Calculated properties

| Compound | Symmetry | Theory | Result |
|---|---|---|---|
| GaGePt2Sr | P4/nmm | r2SCAN | volume 19.8 Å³/atom |
| BaPtSiSn2 | I4mm | r2SCAN | unscreened plasma energy of free electrons 4.14 eV; least unscreened plasma energy over polarisations 3.93 eV; lowest plasmon 12.62 eV; sunlight absorbed by an opaque piece 43 %; daylight through a 10 nm film 21 %; width of hyperbolic range 0.00 eV |
| IrLaNiPSn | P4/nmm | r2SCAN | plasma frequency 3.41 eV; rms Fermi velocity 4.61 ×10⁵ m/s; resistivity times mean free path 21.1 ×10⁻¹⁶ Ω m²; lowest plasma frequency 3.11 eV; highest plasma frequency 3.54 eV; resistivity times mean free path along best axis 19.3 ×10⁻¹⁶ Ω m² |
| As2Ba2O8Pb | R-3m | r2SCAN | electrons per atom (filled shells, As 4s) 0.5; band centre from the valence band top (filled shells, As 4s) -7.66 eV; electrons per atom (filled shells, As 4p) 1.2; band centre from the valence band top (filled shells, As 4p) -4.23 eV; electrons per atom (filled shells, O 2p) 5.1; band centre from the valence band top (filled shells, O 2p) -2.02 eV |
| InMn3Pd12 | P4/mmm | r2SCAN | volume 15.1 Å³/atom |
| C3Cr4Ga3Nb2 | C2/c | r2SCAN | nearest neighbours (Cr–C) 1.99 Å; nearest neighbours (Nb–C) 2.17 Å; nearest neighbours (Cr–Ga) 2.64 Å |
| AgCl8Fe2K | P-3m1 | r2SCAN+U+rVV10 | electrons per atom (filled shells, K 3p) 6.0; band centre from the valence band top (filled shells, K 3p) -11.97 eV; electrons per atom (filled shells, Ag 4d) 9.9; band centre from the valence band top (filled shells, Ag 4d) -1.67 eV; electrons per atom (filled shells, Fe 3d) 5.8; band centre from the valence band top (filled shells, Fe 3d) -5.73 eV |
| Pd3B | Pnma | r2SCAN | mean Bader charge (Pd) -0.08 e; mean Bader charge (B) 0.24 e |
| Rh9Sb3Si2Y3 | P-62m | r2SCAN | mean interband ε2 from 800 to 2500 nm 31 |
| Ni2Si2Y | P4/nmm | r2SCAN | interband ε2 (0.5 eV) 45; interband ε2 (0.75 eV) 33; interband ε2 (1 eV) 27; interband ε2 (1.25 eV) 19; interband ε2 (1.5 eV) 14; interband ε2 (2 eV) 12 |
| Ge4Ir3PdSr2 | P-4m2 | r2SCAN | quadrupole coupling size (Pd) 128 MHz; highest NQR line (Pd) 38.5 MHz |
| As2BaNb2 | I4/mmm | r2SCAN | permittivity at 633 nm (ε1) 7.2; permittivity at 633 nm (ε2) 11 |
| CuC4ONH7Cl | C2/m | r2SCAN+rVV10 | distance to the next valence band 0.20 eV |
| BiN3Y4 | P63/mmc | r2SCAN | field gradient Vzz (Bi) -60.2 ×10²¹ V/m²; field gradient's asymmetry (Bi) 0.00; quadrupole coupling size (Bi) 614 MHz; highest NQR line (Bi) 102 MHz |
| CuHfSe3Tl | Cmcm | r2SCAN | energy above hull 0.0 meV/atom; cohesive energy 4.32 eV/atom; density 7.91 g/cm³; formation energy with spin-orbit coupling -0.971 eV/atom |
| Pt3Se4 | R-3m | r2SCAN+rVV10 | bulk modulus 68 GPa |
| C20H16Cd2N10O16 | P-1 | r2SCAN+rVV10 | shear modulus 11.3 GPa; Young's modulus 29.3 GPa; Poisson ratio 0.30; density 2.34 g/cm³; hydrostatic bulk modulus 20.3 GPa; universal anisotropy index 4.5 |
| CoPtRh2 | P4/mmm | r2SCAN | states at the Fermi level 0.81 per eV per atom |
| Nd3O8Se2Ti3 | P21/m | r2SCAN+U | net moment without 4f moments 0.00 μB per formula unit |
| Ac3Mg2O9Ta | P-3m1 | r2SCAN | field gradient Vzz (Mg) 0.007 ×10²¹ V/m²; field gradient's asymmetry (Mg) 0.00; quadrupole coupling size (Mg) 0.032 MHz; highest NQR line (Mg) 0.010 MHz; field gradient Vzz (Ta) -4.11 ×10²¹ V/m²; field gradient's asymmetry (Ta) 0.00 |
| Cu12Dy2Ga5 | R-3m | r2SCAN | electrons per atom (filled shells, Dy 5d) 2.3; band centre from the Fermi level (filled shells, Dy 5d) -2.45 eV; electrons per atom (filled shells, Cu 3d) 9.7; band centre from the Fermi level (filled shells, Cu 3d) -3.21 eV; electrons per atom (filled shells, Ga 4s) 1.1; band centre from the Fermi level (filled shells, Ga 4s) -7.23 eV |
| LiMnTiF6 | P321 | HSE06 | calculated band gap 3.37 eV |
| AgCsMgTe2 | I-4m2 | r2SCAN+rVV10 | electron mass (in the ab plane) 0.22 m_e; electron mass (along c) 0.20 m_e |
| Cl2CuFr | Cmcm | r2SCAN+rVV10 | hole mass (along a) 1.9 m_e; hole mass (along b) 12 m_e; hole mass (along c) 38 m_e |